First-principles data

When the (10-10) surface of Nb2AlC MAX phase (space group P63/mmc) (ending in 2 C over Nb2Al) is calculated with r²SCAN, the vacuum work function is 5.04 eV.
We ran r2SCAN with HSE06 band edges on a v_Ba center in monoclinic BaAg2PdF6 (space group C2/m) and found that its acceptor ionization energy (−/0) is 1.27 eV, its (−/0) defect level below the bottom of the conduction band is 2.02 eV, its (2−/−) defect level above the top of the valence band is 1.81 eV and its (2−/−) defect level below the bottom of the conduction band is 1.48 eV.
We ran r²SCAN on the monoclinic Hf2Ti2C3(100) surface (space group C2/m) (C-terminated, with Hf beneath) and found that its vacuum work function is 5.61 eV.
We ran r²SCAN on a random alloy of Ti0.75Sn0.25S2 (space group Fd-3m) and found that its mixing energy per atom (ΔE_mix) is 36.1 meV atom⁻¹, its interaction parameter Ω is 0.578 eV per shared site, its calculated density is 3.44 g/cc and its relative volume deviation from Vegard's law is 1.1 %.